## Al(111) (clean), band of the symmetric N-C stretch of CH3 bonded to N (one mode per cell) at the reacting site before the step SiMe3* → SiMe2* + Me* (earlier: SiMe3(NMe2) dissociates at its bond to NMe2), simulation cell of 1.1 nm²
DFT (PBEsol) results
remark: not checked against measurements
out-of-plane IR intensity per cell: 14 km/mol

## dimerized Si(100) slab (2×1 reconstruction, one terminal H per dimer atom), band of the rock of CH3 bonded to C (mixed with the rock of CH2 bonded to two C; twist of CH2 bonded to two C; one mode per cell) at the reacting site after the step Si-H* + Ru(EtCp)(dmpd) → Si-Ru(EtCp)* + Hdmpd (dmpd = 2,4-dimethylpentadienyl), simulation cell of 1.2 nm²
rev-vdW-DF2 results
remark: not checked against measurements; the product may have lower forms
out-of-plane IR intensity per cell: 0.1 km/mol

## bare Mo(110), band of the umbrella of CH3 bonded to N (2 modes per cell) at the reacting site before the step NMe2* + H* → HNMe2 (earlier: HNMe2 dissociates at a bond to H), 1.1 nm² cell
rev-vdW-DF2 results
remark: not checked against measurements
out-of-plane IR intensity per cell: 0.8 km/mol

## clean InP(110), band of the Hf-Cl stretch of Cl bonded to Hf (one mode per cell) at the reacting site after the step HfCl4 → HfCl3* + Cl*, simulation cell of 1.5 nm²
r²SCAN+rVV10 results
remark: not checked against measurements; noisy force constants; the product may have lower forms
out-of-plane IR intensity per cell: 27 km/mol

## bare Ru(0001), band of the umbrella of CH3 bonded to Al and Ru (one mode per cell) at the reacting site after the step AlMe3 → AlMe2* + Me*, 1.0 nm² cell
r²SCAN+rVV10 results
remark: not checked against measurements; the product may have lower forms
out-of-plane IR intensity per cell: 2.1 km/mol

## amorphous SiO₂ with 4.1 OH/nm², band of the O-H stretch of hydrogen-bonded OH bonded to Si (one mode per cell) at the reacting site before the step O-H* + O-Hf(OMe)3* → (O)2Hf(OMe)2* + MeOH (earlier: Hf(OMe)4 monomer binds at O-H and loses OMe as MeOH), simulation cell of 1.5 nm²
r²SCAN+rVV10 results
remark: not checked against measurements; one small patch, and a learned potential made the glass
out-of-plane IR intensity per cell: 3.5 km/mol

## clean Si₀.₂₅Ge₀.₇₅(001)-2×1 slab, band of the Si-H stretch of SiH2 bonded to C and Si (2 modes per cell) at the reacting site after the step SiH3CH3(g) → SiH2CH3* + H* (at the two atoms of one dimer (bare Si and bare Si)), simulation cell of 2.5 nm²
rev-vdW-DF2 results
remark: not checked against measurements; the product may have lower forms
out-of-plane IR intensity per cell: 25 km/mol

## hydroxylated α-Al₂O₃(0001) (15.3 bridging OH/nm²), band of the Si-O stretch of O bonded to two Al and Si (mixed with the bend of OH bonded to two Al; skeletal bend at Si bonded to three C and O; one mode per cell) at the reacting site before the step O-SiMe3* + AlMe3 → O-AlMe2* + SiMe4 (earlier: SiMe3(NMe2) binds at O-H and loses NMe2 as HNMe2), simulation cell of 1.4 nm²
DFT (PBEsol) results
remark: not checked against measurements
out-of-plane IR intensity per cell: 95 km/mol

## bare Ir(111), band of the skeletal bend at CH bonded to two C and Ru (mixed with the antisymmetric Ru-C stretch of CH bonded to two C and Ru; the lower in wavenumber of 2 such; 2 modes per cell) at the reacting site after the step RuCp2 → Ru(C5H5)* + C5H5*, 1.0 nm² cell
rev-vdW-DF2 results
remark: not checked against measurements; the product may have lower forms
out-of-plane IR intensity per cell: 0.1 km/mol

## Rh(111) (clean), band of the symmetric Rh-N stretch of N bonded to two C and two Rh (mixed with the motion of the slab's own bonds; one mode per cell) at the reacting site before the step NMe2* + H* → HNMe2 (earlier: HNMe2 dissociates at a bond to H), simulation cell of 1.0 nm²
DFT (PBEsol) results
remark: not checked against measurements
out-of-plane IR intensity per cell: 1.1 km/mol

## clean GaN(101̄0), band of the Ga-N stretch of N bonded to three Ga and Hf (mixed with the symmetric Hf-N stretch of N bonded to three Ga and Hf; the higher in wavenumber of 2 such; one mode per cell) at the reacting site after the step HfCl4 → HfCl3* + Cl*, simulation cell of 1.0 nm²
DFT (PBEsol) results
remark: not checked against measurements; the product may have lower forms
out-of-plane IR intensity per cell: 28 km/mol

## W(110) covered by half a monolayer of O in 3-fold hollow sites with (2×1) periodicity, band of the symmetric Si-C stretch of CH3 bonded to Si (one mode per cell) at the reacting site after the step SiMe3(NMe2) → SiMe3* + NMe2*, simulation cell of 1.1 nm²
r²SCAN+rVV10 results
remark: not checked against measurements; the product may have lower forms
out-of-plane IR intensity per cell: 0.4 km/mol